BiZr4Te3 in P-6m2; r²SCAN+D4; bulk modulus K: 99 GPa
tetragonal Sn16Zn8Cd7WSb32 in P-4, No. 81; r²SCAN+rVV10; bulk modulus K: 48 GPa
trigonal V2MnAg2BaO8 in P-3, No. 147; r²SCAN+rVV10; bulk modulus K: 95 GPa
lacunar spinel Mo4AlS8 in F-43m, No. 216; DFT (r2SCAN); bulk modulus K: 98 GPa
M-type TaGdO4 in C2/c, No. 15; DFT (r2SCAN); bulk modulus K: 158 GPa
monoclinic InZnAgTe3 in Cm, No. 8; DFT (r2SCAN); bulk modulus K: 44 GPa
tetragonal SnHgCs2Te4 in I-42m, No. 121; r²SCAN+rVV10; bulk modulus K: 19 GPa
cubic Ge7Si in P-43m, No. 215; r²SCAN+rVV10; bulk modulus K: 77 GPa
hexagonal Ru3W in P63/mmc, No. 194; DFT (r2SCAN); bulk modulus K: 335 GPa
cubic Mo24W7Ge in Fm-3m, No. 225; DFT (r2SCAN); bulk modulus K: 279 GPa
rhombohedral Sc2AsTe in R-3m, No. 166; DFT (r2SCAN); bulk modulus K: 78 GPa
cubic ZnAg2Mg in Fm-3m, No. 225; DFT (r2SCAN); bulk modulus K: 88 GPa
orthorhombic Ti2Ge3Si in Pmma, No. 51; DFT (r2SCAN); bulk modulus K: 120 GPa
orthorhombic RuWTa3 in Cmcm, No. 63; DFT (r2SCAN); bulk modulus K: 255 GPa
tetragonal Al2BeSiN4 in I-42m, No. 121; r²SCAN+rVV10; bulk modulus K: 221 GPa
monoclinic Ga2Mg2SrN4 in Cm, No. 8; DFT (r2SCAN); bulk modulus K: 129 GPa